Calculated properties

compound & symmetry & case & functional & near-Fermi-level density of states (DOS, window half-width ≈ 0.4 eV) [states/eV per atom] \\
\hline
In₃Ir₅ & Cmmm & neutral vacancy on the Ir sublattice (site 1 of 3), supercell size: 32 atoms & HISS & 0.418 \\